First-principles data

P4mm BaTiO3(110) on P42/mnm SnO2(110), fit 2 | r²SCAN+rVV10 | work per unit area to separate the interface into two free surfaces: 1.62 J/m² | shortest interatomic distance across the interface: 2.03 Å | interface dipole (ID): -1.60 eV
1L-WTeSe/1L-palladium diselenide | r²SCAN+rVV10 with HSE06 band edges | conduction band discontinuity ΔE_c (positive if higher in the top layer): -0.243 eV
Ta2N3Cl (space group #12) | DFT-r2SCAN | enthalpy of formation: -1.3 eV/atom
FeTi2O5F (space group #109) | r²SCAN+U | in-plane strain ε at the optimal symmetry-retaining epitaxial match with sapphire(0001): 1.3 % | area of the smallest cell commensurate with sapphire(0001) at no more than 2% misfit: 15 Å² | ε_misfit for the best simple lattice match to Si(001) without symmetry breaking: 1.3 % | lattice-mismatch strain for the best simple fit to an α-Al2O3(0001) substrate: 1.3 %
P-3m1 SnS2(0001) on Fm-3m Cs2SnCl6(111) | r²SCAN+rVV10 with HSE06 band edges | valence band discontinuity ΔE_v (positive if higher in the film): 0.592 eV | conduction band discontinuity ΔE_c (positive if higher in the film): -1.04 eV
Pm-3m HoRh(110) on F-43m ZnS(110) | r²SCAN+rVV10 (remark: this method failed a lab check: work of separation) | work per unit area to separate the interface into two free surfaces: 1.66 J/m²
lead titanate/SrZr0.5Sn0.5O3 on a (001) GdScO3 substrate | a dielectric-dependent hybrid with spin–orbit coupling (remark: this method failed a lab check: barrier for electrons) | conduction band discontinuity ΔE_c (positive if higher in the second layer): 2.69 eV
sodium copper tantalum oxide Na3CuTa4O12 (space group #137) | DFT-r2SCAN | D_calc: 7.64 g/cm³ | formation energy with respect to competing phases: 35 meV/atom
ErPt2 Laves phase | DFT-r2SCAN (remark: 4f levels left out) | calculated bandgap energy: 0.0 eV
cubic calcium telluride (100)/orthorhombic Ba2ZnSb2(010) heterojunction | r²SCAN+rVV10 with HSE06 band edges | valence band discontinuity ΔE_v (positive if higher in the film): -1.19 eV | conduction band discontinuity ΔE_c (positive if higher in the film): 0.216 eV
PtTeSe on PtS2 | r²SCAN+rVV10 with HSE06 band edges (remark: this method failed a lab check: barrier for holes) | valence band discontinuity ΔE_v (positive if higher in the bottom layer): -1.25 eV
C2/c Li3TaO4(001) on R-3m LiRhO2(10-14) | r²SCAN+rVV10 | work per unit area to separate the interface into two free surfaces: 2.50 J/m² | shortest interatomic distance across the interface: 2.02 Å | interface dipole (ID): 0.357 eV